Calculated properties

a-Ta₂O₅, reaction Ta-O + NH3 → Ta-NH2 + H-O of one molecule with one Ta-O bond, at the saddle point, for one site chosen for a low-lying TS (bond length 2.04 Å, attacked Ta neighbors: 6 O, leaving O neighbors: 2 Ta, Ta–O–Ta angle: 110°)
functional: r2SCAN+rVV10
remark: a learned potential made the glass; other bonds change too; the attacked bond doesn't fully break
net charge on the attacked Ta by Bader partitioning: 2.97 e
atoms-in-molecules (AIM) net charge of the leaving oxygen: -1.26 e
Bader effective charge of the N atom originating from the molecule: -1.32 e
Bader charge on the transferred H atom: 0.66 e